DFT results

We ran rev-vdW-DF2 on monoclinic Sc4Te3S9 [Cm] and found that its density of states within about 0.4 eV of the Fermi level is 0.206 states/eV per atom and its energy of mixing from ScTe3 and ScS3 in the Cmcm structure is -49.95 meV/atom. We ran DFT-r2SCAN on a Zr atom occupying a Sc lattice site (5-fold site) in hexagonal Sc5Te3 [P6_3/mcm] (on 1 of 20 sublattice sites) and found that its density of states within about 0.4 eV of the Fermi level is 0.829 states/eV per atom. We ran optPBE-vdW on a W atom occupying a Ti lattice site in hexagonal Ti2ZnN [P6_3/mmc] (on 1 of 16 sublattice sites) and found that its density of states within about 0.4 eV of the Fermi level is 0.563 states/eV per atom. We ran r²SCAN+rVV10 on a neutral W vacancy in hexagonal TaW2MoSe8 [P-6m2] (36-atom simulation cell) and found that its density of states within about 0.4 eV of the Fermi level is 0.409 states/eV per atom. When a neutral Rh vacancy in trigonal Sr6RhPt [P-31c] (32-atom simulation cell) is calculated with optB88-vdW, the density of states within about 0.4 eV of the Fermi level is 0.573 states/eV per atom. When a neutral C interstitial in cubic WPd12 [Im-3] (26-atom simulation cell) is calculated with DFT-PBEsol, the density of states within about 0.4 eV of the Fermi level is 0.930 states/eV per atom. We ran DFT-PBEsol on a Sb atom occupying a Sn lattice site (site 2 of 4) in hexagonal ZrMn6AlSn5 [P-6m2] (with 6.67% antimony) (remark: doubtful: the average over energy may be far from the value at the Fermi level itself, and can even change the other way) and found that its density of states within about 0.4 eV of the Fermi level is 0.600 states/eV per atom and its spin polarisation near the Fermi level is 5.55 %. We ran DFT-PBEsol on a neutral As antisite on the Mo site (site 3 of 3) in monoclinic WMo3P6As2 [Cm] (36-atom simulation cell) and found that its density of states within about 0.4 eV of the Fermi level is 0.239 states/eV per atom. We ran DFT-PBEsol on cubic PuAl3 (remark: not the ground state) and found that its density of states within about 0.4 eV of the Fermi level is 1.626 states/eV per atom, its spin polarisation near the Fermi level is 68.56 % and its largest spin moment on one atom is 4.756 μB. We ran HSE12s on a neutral C interstitial in hexagonal Ni6InSn [P-6m2] (24-atom simulation cell) and found that its density of states within about 0.4 eV of the Fermi level is 0.369 states/eV per atom. We ran HISS on hexagonal Ti6Ge2Pt [P-62m] and found that its density of states within about 0.4 eV of the Fermi level is 0.607 states/eV per atom. We ran DFT-r2SCAN on a neutral Ir vacancy (site 3 of 4) in ZrTa2Ir9 [P4/mmm] (24-atom cell) and found that its density of states within about 0.4 eV of the Fermi level is 0.557 states/eV per atom. We ran DFT (LDA) on Be at a substitutional site in cubic cobalt [Fm-3m] (on 1 of 27 sublattice sites) and found that its density of states within about 0.4 eV of the Fermi level is 1.284 states/eV per atom, its spin polarisation near the Fermi level is -42.35 %, its net spin moment of the cell is 40.01 μB and its largest spin moment on one atom is 1.547 μB. We ran DFT-HSE06 on orthorhombic Sc2Zn3In3 [Pmmm] and found that its density of states within about 0.4 eV of the Fermi level is 0.387 states/eV per atom. When a Sn atom occupying a Ga lattice site in trigonal Ti3GaCN [P-3m1] (on 1 of 8 sublattice sites) is calculated with DFT-r2SCAN, the density of states within about 0.4 eV of the Fermi level is 0.392 states/eV per atom. We ran HSE12 on an I atom occupying a S lattice site in cubic PdBiS [P2_13] (on 1 of 8 sublattice sites) and found that its density of states within about 0.4 eV of the Fermi level is 0.217 states/eV per atom. We ran DFT-r2SCAN on a neutral Y antisite on the Te site (site 1 of 2) in rhombohedral Y8SiBi3Te4 [R-3m] (32-atom simulation cell) and found that its density of states within about 0.4 eV of the Fermi level is 0.456 states/eV per atom. When a neutral C antisite on the N site in trigonal Ta6CN2 [P-3m1] (36-atom simulation cell) is calculated with DFT-r2SCAN, the density of states within about 0.4 eV of the Fermi level is 0.370 states/eV per atom. We ran DFT-HSE06 on a neutral H interstitial in monoclinic Ca3Mg2Ag [C2/m] (36-atom simulation cell) and found that its density of states within about 0.4 eV of the Fermi level is 0.607 states/eV per atom. When a Zn atom occupying a Ga lattice site in orthorhombic AgCu2GaS4 [Pmn2_1] (on 1 of 4 sublattice sites) is calculated with DFT-HSE06, the density of states within about 0.4 eV of the Fermi level is 0.499 states/eV per atom. We ran r²SCAN+SOC on monoclinic Ta9Re2Si16 [C2] (middle dopant pair) and found that its density of states within about 0.4 eV of the Fermi level is 0.348 states/eV per atom. When a neutral V-on-W antisite (site 2 of 2) in W2V2S7Se [P3m1] (36-atom cell) is calculated with r²SCAN+D3(BJ), the density of states within about 0.4 eV of the Fermi level is 0.215 states/eV per atom, the spin polarisation near the Fermi level is -23.55 %, the net spin moment of the cell is 5.691 μB and the largest spin moment on one atom is 0.950 μB. We ran DFT-r2SCAN on Bi substituting for Ag in Pd2AgCuIn [R3m] (1 in 7) and found that its density of states within about 0.4 eV of the Fermi level is 0.447 states/eV per atom. We ran DFT-r2SCAN on a neutral Sc vacancy (next to 12 Al, 1 Hf and 3 Sc) in Sc3HfAl8 [Cm] (36-atom cell) and found that its density of states within about 0.4 eV of the Fermi level is 0.467 states/eV per atom. When rhombohedral Ba6PtAu2P [R3] is calculated with DFT-HSE06, the density of states within about 0.4 eV of the Fermi level is 0.644 states/eV per atom. We ran HISS on a Pt atom occupying a Ni lattice site in cubic Y12Ni6Sn [Im-3] (on 1 of 12 sublattice sites) and found that its density of states within about 0.4 eV of the Fermi level is 0.628 states/eV per atom. When rhombohedral Ca2Pd3Ga [R-3m] is calculated with WC, the density of states within about 0.4 eV of the Fermi level is 0.388 states/eV per atom. We ran DFT-r2SCAN on orthorhombic Sr4Zn3Ga [Pmm2] and found that its density of states within about 0.4 eV of the Fermi level is 0.760 states/eV per atom. When Cl substituting for Te in La6IrTe2 [P31m] (1 in 6) is calculated with DFT-HSE06, the density of states within about 0.4 eV of the Fermi level is 0.784 states/eV per atom. We ran WC on a Sc atom occupying a vanadium lattice site in CsCl-type VRu (on 1 of 16 sublattice sites) and found that its density of states within about 0.4 eV of the Fermi level is 1.517 states/eV per atom. When a Zr atom occupying a Hf lattice site (10-fold site) in tetragonal Hf4Ni3P8 [P-4m2] (with 25% zirconium) is calculated with DFT-r2SCAN, the density of states within about 0.4 eV of the Fermi level is 0.390 states/eV per atom. We ran DFT-PBEsol on a Nb atom occupying a Mo lattice site (site 1 of 4) in hexagonal Mo3RuN4 [P-6m2] (with 16.7% niobium) (remark: doubtful: a reported test of magnetic order or of stability may not show what is said of it) and found that its density of states within about 0.4 eV of the Fermi level is 0.564 states/eV per atom.